With PBEsol on HSE06 geometries, we obtain for N on O's site next to interstitial H in α-Al2O3 (R-3c) (charge +1, spin 1/2, about C1 symmetry, nucleus: Al with 5 O at 1.83 to 1.94 Å, 1 N at 1.93 Å and 1 H at 2.06 Å, 1.93 Å from the atom with the most spin) a quadrupole coupling constant CQ(²⁷Al) of -4.76 MHz and a site spin magnetisation (Voronoi-cell integration) of 0.000 electrons.